Calculated properties

amorphous ternary oxide containing indium and gallium in a mole ratio of 1 to 5, Ga atom (bonded to 4 O; to 5 O without the defect; 2.42 Å from the defect) at an O vacancy (charge +2; the missing O was bonded to 4 Ga; nearest metals Ga at 2.1 Å, Ga at 2.3 Å, Ga at 2.4 Å, Ga at 2.7 Å and Ga at 3.1 Å) by r2SCAN meta-GGA (remark: such values missed their lab check; a learned potential made the glass; includes a lasting rearrangement of the glass) => quadrupole coupling C_Q of ⁷¹Ga -9.6 MHz, field-gradient asymmetry η 0.89
SiH2I2* → SiHI2* + H* on the Ni-terminated (100) surface of δ-Ni2Si (b < a < c setting) with 2.9 CH2CHCH2/nm² preadsorbed, 1.05 nm² surface supercell by harmonic transition-state theory on r2SCAN+rVV10//rev-vdW-DF2 (remark: the same calculation in rev-vdW-DF2 missed its lab check on clean surfaces' barriers; the layer rearranges into a higher form than its reference, and a lower one may exist; it may split as it lands) => log10 of the forward rate constant in s⁻¹ (200 °C) 12.3, log10 of the forward rate constant in s⁻¹ (300 °C) 12.4, log10 of the forward rate constant in s⁻¹ (400 °C) 12.6
an adlayer of NO on Rh(100), 1.16 nm² cell by RPBE//rev-vdW-DF2 (remark: a forced packing, past saturation) => mean adsorption energy per adsorbate (negative if bound) (14.6 per nm²) -1.26 eV
2H-AlN, Hf_Al, charge 0, spin 1/2, about Cs symmetry, nucleus: N with 4 Al at 1.87 to 1.90 Å, 3.55 Å from the atom with the most spin by PBEsol on HSE06 geometries => isotropic ¹⁴N hyperfine coupling a 27.0 MHz, axial ¹⁴N hyperfine coupling b (A∥ = a + 2b) 1.34 MHz, quadrupole coupling eQVzz/h of ¹⁴N 0.08 MHz, net spin on the atom (in its Voronoi cell) 0.043 electrons
AlRu (Pm-3m, no. 221), adsorbed O* on the (110) facet, (5 4 -1) vicinal, unreconstructed, [1-11] step direction, terrace width 10.9 Å, 1 O/10.3 Å of step, O at step with 1 Al(edge) + 1 Ru(edge) + 1 Ru(terrace) neighbours by r2SCAN+rVV10 on rescaled PBEsol geometries (remark: not checked against measurements; run without spin, though a magnetic state may lie lower) => energy relative to its best terrace site -0.06 eV
amorphous In-Ga-Zn-O (In:Ga:Zn = 3:1:2), O atom (bonded to 1 Ga and 3 Zn; 2.94 Å from the defect) at an O vacancy with one H 3.6 Å away (charge -1; as H on metal; the missing O was bonded to 3 In and 1 Ga; the metals nearest to the vacant site are Zn at 1.5 Å, Ga at 1.6 Å, In at 2.5 Å, Zn at 2.8 Å and Zn at 3.5 Å) by r2SCAN meta-GGA (remark: such values missed their lab check; a learned potential made the glass; it may ionize in a larger cell; metals trap two of the electrons, and in HSE06 such forms are almost never as stable as charge +1) => quadrupole coupling C_Q of ¹⁷O -3.86 MHz, field-gradient asymmetry η 0.51
a-SiO_x with x = 1.75 (simulation cell: Si40O70), reaction Si-O + HBr → Si-Br + H-O of one molecule with one Si-O bond, at one Si–O bond taken as typical, 1.63 Å long and at 147° to the leaving atom's other bond, attacked Si coordinated to 3 O and 1 Si, leaving O to 2 Si by transition-state theory on r2SCAN+rVV10 (remark: not checked against measurements; the glass is a bond-switching model; may be several orders of magnitude too high; the attacked bond doesn't fully break; a higher saddle may lie on the way; no tunnelling or back reaction) => log10 of the rate constant in s⁻¹ (once the molecule is beside the bond, 25 °C) 1.3, log10 of the rate per bond in s⁻¹ (in equilibrium with the gas at 1 bar, 25 °C) -20.9
monoclinic HfO2 (P2_1/c, no. 14), Sn_Hf-C_O associate, O site with 3 Hf ligands, mean bond length 2.08 Å, net spin moment 1 μB when the charge is +1 and 2 μB when it is 0 by HSE06 hybrid DFT (remark: one charge is never the lowest (negative U); the spin is unsure) => transition level above valence band (+1/0) 3.13 eV, transition level below conduction band (+1/0) 2.59 eV
cubic BN (F-43m) doped with Si on 1.56% of the N sites (1.3×10²¹ cm⁻³), without spin-orbit coupling, r2SCAN cell size and shape kept as before doping, periodically spaced neutral dopants, local point group 3m by r2SCAN meta-GGA (remark: not checked against measurements) => calculated band gap of the undoped host 4.991 eV
alpha-quartz SiO2 (P3221), Ge on Si's site next to N on O's site, in its lowest form at each charge by r2SCAN meta-GGA (remark: not checked against measurements) => relaxation volume (charge 0) 5.6 Å³
gas-phase formation of GaF3 and CH4 from Ga(CH3)F2 and HF by protonolysis by r2SCAN-D4//ωB97X-D3(BJ) => reaction enthalpy at 298 K -61.1 kJ/mol
wurtzite AlN with Mg on 25% of the cation sites and Hf on 25% of the cation sites, with the dopants filling adjacent basal planes in turn, stress-free, Al24Mg12Hf12N48 cell, uniform polarization reversal through the layered hexagonal structure by r2SCAN meta-GGA (remark: not checked against measurements) => switching barrier 57.4 meV per formula unit, energy of the reversed state relative to the start, with the dopants left in place 0.0 meV per formula unit, spontaneous polarization (half the charge switched along c) 118.6 μC/cm²
non-crystalline Al2O3 carrying 7.2 OH per nm² of surface, C atom (bonded to O and 2 C; one of 2 alike) of intact adsorbed 2,2,6,6-tetramethyl-3,5-heptanedione (enol), θ = 0.45 nm⁻² by r2SCAN+rVV10 (remark: one small patch, and a learned potential made the glass; the surface is metastable, as it has a lower form) => bond length C-O 1.31 Å, shortest bond length C-C 1.38 Å, longest bond length C-C 1.51 Å, height above the adsorbate-free surface's top heavy atom 1.0 Å
single Ta adatom at a close-packed step of fcc Co(100) by RPBE (remark: the same calculation in r2SCAN+rVV10 missed its lab check on metal adatoms; the adatom is metastable, as it's lower once it enters or rearranges the surface) => adsorption energy at the step's foot, from the free atom (negative if bound) -6.743 eV
decomposition of surface-bound CH3OH to surface-bound CH2OH and H on Ir(111) with 2.9 coadsorbed CH2CHCH2 per nm², 1.03 nm² surface supercell by rev-vdW-DF2 (remark: not checked against measurements) => reaction energy (each species adsorbed separately) -0.11 eV
MoC (P-6m2, no. 187), Ge impurity, rich limits from the elemental reference phases or the onset of spontaneous vacancy formation, neglecting secondary compound phases by optB86b-vdW on r2SCAN geometries (remark: the same calculation in r2SCAN missed its lab check) => equilibrium activation energy of diffusion by C vacancies, from its most stable site (Mo-rich) 4.17 eV, equilibrium activation energy of diffusion by C vacancies, from its most stable site (C-rich) 4.62 eV
solid Fe(tmeda)(hfac)2, C2/c phase, molecular solid, 2 formula units in each primitive cell by rev-vdW-DF2 (remark: this method missed its lab check on differences between like compounds; probably too high, as the crystal has no thermal expansion or disorder; a very soft mode may overstate the entropy and pressure) => sublimation entropy at 298 K and 1 bar 268 J/(mol K)
amorphous InGaZnO4 surface carrying 6.9 × 10¹⁴ OH/cm², band of the Ga-O stretch of O bonded to Ga and Si (mixed with the Si-O stretch of O bonded to Ga and Si; 2 modes per cell) at the reacting site after the step O-H* + O-SiH3* → (O)2SiH2* + H2 (earlier: SiH3(NiPr2) binds at O-H and loses NiPr2 as HNiPr2), 1.2 nm² supercell by r2SCAN+rVV10 (remark: such values missed their lab check in r2SCAN+rVV10; one small patch, and a learned potential made the glass; the product may have lower forms) => harmonic wavenumber of the band's lowest mode 536 cm-1, harmonic wavenumber of the band's highest mode 562 cm-1, harmonic wavenumber (as seen by a field normal to the surface) 549 cm-1, harmonic wavenumber (as seen by a field parallel to the surface) 554 cm-1
amorphous In-Ga-Zn oxide (In:Ga:Zn = 10:1:1), O atom (bonded to 2 In and 1 Ga; 2.64 Å from the defect) at interstitial H (charge -1; as H on metal; nearest metals Ga at 1.6 Å, In at 2.9 Å, In at 3.1 Å, Zn at 3.2 Å and In at 3.3 Å) by HSE06 on r2SCAN geometries (remark: such values missed their lab check; a learned potential made the glass; the structure isn't a minimum in HSE06; usually not the lowest form at this charge) => quadrupole coupling C_Q of ¹⁷O 3.37 MHz
H-elimination step cyclo[CH2CH2CH2CH2CH]* → cyclo[CH2CH2CH2CHCH]* + H* on a HfN(100) slab with Hf/N termination by rev-vdW-DF2 (remark: this method missed its lab check) => activation barrier from the adsorbed reactant 0.98 eV
gaseous Co(CO)2(NO)(CNMe), name: dicarbonyl(methyl isocyanide)(nitrosyl)cobalt by binary-encounter-Bethe (BEB) theory on Hartree-Fock orbitals with an ωB97M-V threshold (remark: not checked against measurements; its ionization threshold is unsure; spin-contaminated) => total electron-impact ionization cross section at 8 eV 0.113 Å², total electron-impact ionization cross section at 10 eV 0.488 Å², total electron-impact ionization cross section at 12 eV 0.884 Å², total electron-impact ionization cross section at 15 eV 1.62 Å²
Mn substituting for Si at the coincidence interface of Si-terminated CoSi2(111) with N-terminated WC-type TaN(0001), most stable site, one solute atom per 0.86 nm², matched at 7:12 surface cells, rotated by 10.9°, TaN strained by -2.2% and -2.2% by r2SCAN meta-GGA (remark: an idealized interface, with no sites tried inside the TaN; a lower structure may exist; the clean interface may be only metastable) => shortest Mn-N distance from the solute 1.93 Å, shortest Mn-Co distance from the solute 2.45 Å, shortest Mn-Ta distance from the solute 2.59 Å, shortest Mn-Si distance from the solute 2.60 Å, Bader charge of the Mn solute 1.10 e, Hirshfeld magnetic moment of the Mn solute 2.99 μB
amorphous In-Ga-Zn-O (In:Ga:Zn = 1:3:6), O atom (bonded to 1 Ga and 3 Zn; 3.70 Å from the defect) at an O vacancy (charge 0; the missing O was bonded to 1 Ga and 3 Zn; nearest metals Zn at 1.5 Å, Ga at 2.2 Å, Zn at 2.4 Å, Zn at 2.6 Å and Ga at 3.1 Å) by r2SCAN meta-GGA (remark: such values missed their lab check; a learned potential made the glass; it may ionize in a larger cell) => quadrupole coupling C_Q of ¹⁷O 3.00 MHz, field-gradient asymmetry η 0.67
CH3* on Ru(10-15) at an EtCp precoverage of 1.8 nm⁻², 1.69 nm² surface supercell by RPBE//rev-vdW-DF2 (remark: the same calculation in rev-vdW-DF2 missed its lab check on clean surfaces; the clean surface's cell may differ in width) => change in adsorption energy from the clean surface (positive if weaker) 0.27 eV